MnFeCo4Ga2 (space group R3m), R3m order with 50% unlike pairs; r2SCAN+rVV10 (remark: doubtful: it includes the strain energy of another functional's geometry); energy relative to the R-3m order with 100% unlike pairs 46.28 meV/atom
rhombohedral ZnPt4Zr2Mg (space group R-3m), ordered R-3m structure with 50% unlike-atom pairs; r2SCAN+SOC (remark: doubtful: it includes the strain energy of another functional's geometry); energy relative to the R-3m order with 100% unlike pairs 40.71 meV/atom